tetragonal As2Cd (I4122), pressurized to 1.5 GPa; PET-OMAD-S (machine-learned potential); G_Hill: 18.68 GPa; Young's modulus (Voigt–Reuss–Hill average): 49.66 GPa; single-crystal elastic constant C11: 52.28 GPa; single-crystal elastic constant C12: 41.22 GPa; single-crystal elastic constant C13: 43.21 GPa; single-crystal elastic constant C33: 92.24 GPa